When the gas-phase dissociative ionization e⁻ + GeF4(NCMe) → GeF3(NCMe)⁺ + F + 2 e⁻ (NCMe: acetonitrile) is calculated with B2GP-PLYP-D3(BJ)//ωB97X-D3(BJ) (remark: not checked against measurements), the thermochemical threshold Eth(0 K) is 11.96 eV.
When the gas-phase dissociative electron attachment e⁻ + Sn(O)Me → SnO⁻ + CH3 is calculated with CCSD(T)//ωB97X-D3(BJ) (remark: not checked against measurements), the thermochemical threshold Eth(0 K) is -0.22 eV.
We ran ωB97M-V//ωB97X-D3(BJ) on the gas-phase electron-impact dissociative ionization e + ZnHBr → ZnH⁺ + Br + 2e (remark: not checked against measurements) and found that its thermochemical threshold Eth(0 K) is 11.83 eV.
When the reaction Ta(SH)5(g) + e⁻ → Ta(SH)4⁻(g) + SH(g) is calculated with PBE0-D3(BJ)//ωB97X-D3(BJ) (remark: not checked against measurements; a ground state's spin is unsure), the thermochemical threshold Eth(0 K) is 1.14 eV.
When the gas-phase ion-pair formation e⁻ + GaMe3(PH3) → GaMe3⁻ + PH3⁺ + e⁻ is calculated with ωB97M-V//ωB97X-D3(BJ) (remark: not checked against measurements), the thermochemical threshold Eth(0 K) is 10.29 eV.
When the gas-phase ion-pair formation e⁻ + IrCp → Ir⁻ + Cp⁺ + e⁻ is calculated with r2SCAN-D4//ωB97X-D3(BJ) (remark: not checked against measurements), the thermochemical threshold Eth(0 K) is 9.65 eV.
When dissociative electron attachment to gas-phase GeHF3 yielding GeHF2⁻ + F is calculated with CCSD(T)//ωB97X-D3(BJ) (remark: not checked against measurements), the thermochemical threshold Eth(0 K) is 2.96 eV.
When the gas-phase dissociative electron attachment e⁻ + SiMe2(SH) → SiMe(SH)⁻ + CH3 is calculated with CCSD(T)//ωB97X-D3(BJ) (remark: not checked against measurements), the thermochemical threshold Eth(0 K) is 1.61 eV.